At the r2SCAN ΔSCF level, an O atom (neighbours Ga at 1.83 Å (which has 4 O), Ga at 1.92 Å (4 O), In at 2.36 Å (6 O), Zn at 2.42 Å (5 O)) in amorphous indium gallium zinc oxide with an atomic ratio of In:Ga:Zn = 2:3:1 (defect-free quenched configuration #7) (remark: not checked against measurements; a learned potential made the glass) shows an O 1s core-level shift (CLS) from the mean O binding energy in the pristine film of 0.40 eV.
At the optB88-vdW on rev-vdW-DF2 geometries level, an ordered monolayer of the alcohol C10H5F17O (R-OH → RO* + ½ H2, R = 1H,1H,2H,2H-perfluorodecyl) on bare Cu(100) (2.63 molecules per nm², 1 per cell) (remark: not checked against measurements; noisy by about 0.05 eV) shows a work function Φ of the uncoated substrate of 4.84 eV.
At the ωB97M-V/SMD//B3LYP-D4 with no outer waters level, the aqueous conversion of [Ce(C6H15NO3)(H2O)5]³⁺ (capped square antiprismatic, doublet, ligand bound by 3 alcohol OH and 1 amine N, protonated at coordinated alcohol O ×3) to [Ce(C6H15NO3)(H2O)4]³⁺ (dodecahedral, doublet, ligand bound by 3 alcohol OH and 1 amine N, protonated at coordinated alcohol O ×3) (balanced by liquid water; ligand, in any protonation state: triethanolamine) (remark: not checked against measurements) shows a Gibbs energy change under standard-state conditions at 25 °C of 0.4 kJ mol⁻¹.
According to HSE06, a complex of barium substituting for hafnium and tantalum substituting for hafnium in m-HfO<sub>2</sub> (spin state with total moment 1 μB for defect charge 0 and 0 μB for defect charge -1, metastable form of the defect at charge -1) (remark: one charge is never the lowest (negative U); the host also self-traps holes; such barriers missed their lab check, and real ones can be far lower) has a Marcus barrier for valence-band hole capture by the -1 charge state of 0.00 eV.
At the rev-vdW-DF2 level, SiH<sub>3</sub>SiHSiH<sub>3</sub> on the Si-terminated CoSi<sub>2</sub>(111) surface bearing 1.3 N,N′-diisopropylacetamidinate ligands per nm² (1.49 nm² cell, iPr-amd: N,N'-diisopropylacetamidinate) (remark: this method missed its lab check on clean surfaces; an adsorbed state may be short-lived; a bond is so stretched that an adsorbate may be little more than its pieces; the clean surface was searched harder than the layer; the clean surface's cell may differ in width) shows a shift in adsorption energy vs. the clean surface (positive if weaker) of 0.75 eV.
According to harmonic transition-state theory on rev-vdW-DF2, the reaction HCOOH* → COOH* + H* on Mo(110) with 1.1 toluene per nm² preadsorbed (in-plane cell area 1.75 nm²) (remark: this method missed its lab check on clean surfaces' barriers; the barrier may be too high, as the path starts above the reactants' lowest state) has a log10(k<sub>1</sub>/s⁻¹), forward step, T = 200 °C of 10.9, a log10(k<sub>1</sub>/s⁻¹), forward step, T = 300 °C of 11.4, a log10(k<sub>1</sub>/s⁻¹), forward step, T = 400 °C of 11.7 and a log10 of the site-normalized backward rate constant in s⁻¹ at unit coverages, 300 °C of 5.3.
At the RPBE//rev-vdW-DF2 level, the reaction Al(iPr-amd)(CH3)* → Al(iPr-amd)* + CH3* on Al/Cu-terminated η2-CuAl(001) (axes b < c < a) (iPr-amd: N,N'-diisopropylacetamidinate) (remark: the barrier may be far too high, as the path may not begin at the reactant's lowest pose) shows a forward activation barrier from the adsorbed reactant of 0.19 eV.
At the rev-vdW-DF2 with spin-orbit coupling level, the SWSe/SeWS bilayer of Janus WSSe in the AbA BcB configuration (8 GPa out-of-plane compression, bottom-to-top site notation, anions capitalized) (remark: not checked against measurements) shows a valence band splitting at the K point (top two bands) of 159 meV and a change in average atomic-site electrostatic potential from the bottom layer to the top layer of -102.4 mV.
According to HSE06, molybdenum substituting for zirconium in monoclinic ZrO<sub>2</sub> (space group P2<sub>1</sub>/c) (charge +1, spin 1/2, about C1 symmetry, nucleus: Zr with 7 O at 2.05 to 2.27 Å, 3.43 Å from the atom with the most spin) (remark: hardly checked against measurements for such a metal; the isotropic part is numerically unsure by about 3 MHz; the isotropic part lacks core polarization) has a ⁹¹Zr principal hyperfine coupling constant of smallest magnitude of -14.0 MHz, a ⁹¹Zr hyperfine interaction tensor eigenvalue of second-largest magnitude of -14.8 MHz and an A(⁹¹Zr) principal value (largest in magnitude) of -18.4 MHz.
At the ωB97M-V//r2SCAN+rVV10 level, the ligand transfer F* + SiBr4 → Br* + SiFBr3, which hands Br to a top Ga atom (originally bonded to 3 F and 2 O) on fluorinated β-Ga<sub>2</sub>O<sub>3</sub>(010), θ(F) = 11.6 nm⁻² (surface area of 1.37 nm² per cell) (remark: not checked against measurements; the surface is metastable, as it has a lower form) shows an energy of the most stable bound state found, relative to the separated reactants of -1.93 eV and a reaction energy from the strongest-bound state located to the separated products of 0.81 eV.
According to PBEsol, the band of the Ge-S stretch of SH bonded to Ge (2 modes per cell) at the reacting site before the step S-H* + HfCl4 → S-HfCl3* + HCl on (SH + H)/Ge(100)-(2×1) with one pair on every dimer and all pairs oriented alike along the row (in-plane cell area of 1.3 nm²) (remark: not checked against measurements; rough, from few k-points) has an infrared band strength per cell, summed over the two in-plane axes of 35 km/mol.
According to PBEsol, polar orthorhombic (Pca21) HfO<sub>2</sub> with Ga on 9.38% of the cation sites and V on 9.38% of the cation sites (σ = 0, single SQS configuration, Hf<sub>26</sub>Ga<sub>3</sub>V<sub>3</sub>O<sub>64</sub>) has a mean static k value at fixed strain of 31.3, a static dielectric tensor component ε<sub>11</sub> at fixed strain, with 1 along the long axis a of 29.3, an ε<sub>22</sub>^S (static) of 31.2 and a static dielectric constant along the polar c axis at fixed strain of 33.3.
At the LAK on r2SCAN geometries level, an O atom (bonded to 1 In and 3 Zn; 2.58 Å from the defect) at interstitial H (charge -1; as H on metal; nearest metals Zn at 1.7 Å, Zn at 1.8 Å, Zn at 1.9 Å, Zn at 2.4 Å and Ga at 3.1 Å) in amorphous indium gallium zinc oxide with an atomic ratio of In:Ga:Zn = 1:3:6 (remark: such values missed their lab check; a learned potential made the glass; usually not the lowest form at this charge; includes a lasting rearrangement of the glass) shows a ¹⁷O quadrupole coupling constant (C_Q) of 2.15 MHz.
According to RPBE//r2SCAN+rVV10, the ligand transfer F* + SiCl4 → Cl* + SiFCl3, which hands Cl to a top Hf atom (originally bonded to 6 F; already with 2 Cl in place of as many F) on HfF<sub>4</sub> (100) surface (surface area of 1.52 nm² per cell) (remark: not checked against measurements) has a ΔE<sub>ads</sub> before reaction (negative if bound) of 0.28 eV.
At the PBEsol level, polar o-Hf<sub>0.5</sub>Zr<sub>0.5</sub>O<sub>2</sub> with 12.5% of the cations replaced by Ti (Hf<sub>14</sub>Zr<sub>14</sub>Ti<sub>4</sub>O<sub>64</sub> SQS (one configuration), (111) film strained biaxially by +2%, collective polarization reversal, o-t-o path) (remark: not checked against measurements) shows a ΔE<sub>sw</sub> (switching barrier) of 36.3 meV per formula unit, an energy offset of the reversed-polarization state from the starting state, without dopant migration of 6.8 meV per formula unit and a P<sub>s</sub> along c (ΔP/2) of 44.3 μC/cm².
At the r2SCAN+rVV10 level, the reaction B-N + HCl → B-Cl + H-N of one molecule with one B-N bond in a-BN with sp² hybridization (reactant state with the molecule at one representative scissile bond (1.44 Å), target B centre bound to 3 N, leaving-group N bound to 3 B at 110° and 119° to the scissile bond) (remark: the glass is a bond-switching model) shows a partial charge of the attacked boron from Bader analysis of 2.25 e, a q<sub>Bader</sub>(leaving N) of -2.26 e, a QTAIM charge of the molecule's Cl atom of -0.34 e and a Bader charge on the transferred H atom of 0.31 e.
At the r2SCAN with half a core hole level, an O atom (neighbours Ga at 1.90 Å (which has 5 O), Zn at 1.92 Å (4 O), In at 2.12 Å (5 O)) in a-InGaZnO<sub>4</sub> (low density, 4.75 g/cc) (non-defective cell, melt-quench realization 5, spectrum broadened by 1 eV, photon energies calibrated using the experimental ZnO peak) (remark: such values missed their lab check; a learned potential made the glass) shows an E<sub>onset</sub> (O K-edge, σ = 0.25 Mb) of 531.80 eV, a centroid energy of the O K-edge absorption spectrum between 528 and 548 eV of 538.80 eV, an energy position of peak 1 of 4 in the O K-edge X-ray absorption near-edge structure of 534.3 eV, an energy of the 2nd of 4 maxima in the oxygen K-edge X-ray absorption spectrum of 537.1 eV, a hν at O K-edge XAS peak 3 of 4 of 540.2 eV and a X-ray absorption peak energy E<sub>p</sub> (O K edge, 4th of 4 peaks) of 544.2 eV.
According to rev-vdW-DF2, (CH<sub>3</sub>)<sub>3</sub>CNH<sub>2</sub>(ads) → CH<sub>3</sub>C(CH<sub>2</sub>)(CH<sub>3</sub>)NH<sub>2</sub>(ads) + H(ads) on Ir(111) at a CH<sub>2</sub>CHCH<sub>2</sub> precoverage of 2.9 nm⁻² (in-plane cell area 1.03 nm²) has a carbon-hydrogen distance in the activated complex (bond being broken) of 1.48 Å, a modulus of the imaginary harmonic frequency of the transition structure on a rigid slab of 838 cm⁻¹, a q<sub>Bader</sub>(ads) at the TS of 0.20 e and a zero-point vibrational energy correction to the forward reaction barrier of -0.14 eV.
According to rev-vdW-DF2 on r2SCAN+rVV10 geometries, the reaction Si-O + HBr → Si-Br + H-O of one molecule with one Si-O bond in low-k organosilicate glass (SiCOH) with a 1:3 CH3:Si ratio (Si<sub>30</sub>C<sub>10</sub>O<sub>55</sub>H<sub>30</sub> supercell) (for one representative 1.63 Å Si–O bond, attacked Si coordinated by 3 O and 1 C, leaving O by 2 Si, Si–O–Si angle 144°) (remark: the same calculation in r2SCAN+rVV10 missed its lab check on reaction energies; the glass is a bond-switching model; the attacked bond doesn't fully break) has a product-state energy with the free molecule plus empty glass as the zero of energy (negative = more stable) of 1.12 eV.
According to HSE06 ΔSCF on r2SCAN geometries, Ca on Al's site next to O on N's site in wurtzite AlN (space group P63mc) (charge 0, atom: O with 3 Al at 1.86 to 1.88 Å and 1 Ca at 2.21 Å, part of the defect) (remark: such values missed their lab check) has an O 1s core-level binding energy shift relative to substitutional O on the N site in charge state +1 of -1.05 eV.
At the DD-PBE0 level, interstitial H in amorphous In-W oxide (In:W = 14:1) (remark: a learned potential made the glass; not checked against measurements) shows a standard deviation over sites of the lowest single-hop barrier for proton transfer to another O, charge +1 of 0.24 eV.
According to r2SCAN, a complex of hafnium substituting for aluminum and strontium substituting for lanthanum in rhombohedral AlLaO<sub>3</sub> (space group R-3c) (charge 0, atom: Hf with 6 O at 2.00 to 2.03 Å, part of the defect) has a ground-state partial charge on hafnium from Bader analysis of 2.52 e.
According to LC-ωPBE-D3(BJ)/SMD//B3LYP-D4, HF + HCl attack on the B-O bond of the borosilicate glass cluster B(OH)F-OSi(OH)<sub>3</sub>, aqueous phase (3 additional explicit water molecules, 1 M preassociated etchant, associative pathway) (remark: this method missed its lab check; the change with temperature is unreliable; rough, as its top isn't a saddle) has a log10 of the Eyring rate constant per bond (s⁻¹) at 80 °C and 1 M preassociated etchant of 6.0.
At the HSE06 ΔSCF on r2SCAN geometries level, a Zn atom (neighbours O at 1.97, 2.00 and 2.00 Å; H at 1.67 Å; nearest metal Zn at 3.02 Å; 1.67 Å from the defect) at an O vacancy holding two H (charge 0; as two H on metals; the missing O was bonded to 2 In and 2 Zn; nearest metals In at 2.0 Å, Zn at 2.1 Å, Zn at 2.2 Å, In at 2.9 Å and Ga at 3.1 Å) in amorphous indium gallium zinc oxide with an atomic ratio of In:Ga:Zn = 1:1:4 (remark: not checked against measurements; a learned potential made the glass) shows a Zn 2p core-level shift (CLS) from the mean Zn binding energy in the pristine film of 0.31 eV.